First-principles data

With LAK on r2SCAN geometries, we obtain for a Ga atom (bonded to 4 O; 3.16 Å from the defect) at interstitial H (charge -1; as a hydroxyl; nearest metals In at 2.5 Å, Ga at 2.6 Å, Ga at 2.6 Å, In at 3.0 Å and Ga at 3.2 Å) in amorphous ternary oxide containing indium and gallium in a mole ratio of 1 to 5 (remark: such values missed their lab check; a learned potential made the glass; metals trap two of the electrons, and in HSE06 such forms are almost never as stable as charge +1) a ⁷¹Ga C_Q of 24.8 MHz. With HSE06 on r2SCAN geometries, we obtain for a Ga atom (bonded to 4 O; 2.35 Å from the defect) at an O vacancy (charge +2; the missing O was bonded to 1 In and 2 Ga; nearest metals Ga at 2.1 Å, In at 2.3 Å, Ga at 2.4 Å, Ga at 3.0 Å and In at 3.5 Å) in amorphous ternary oxide containing indium and gallium in a mole ratio of 1 to 1 (remark: such values missed their lab check; a learned potential made the glass) a ⁷¹Ga C_Q of 13.4 MHz.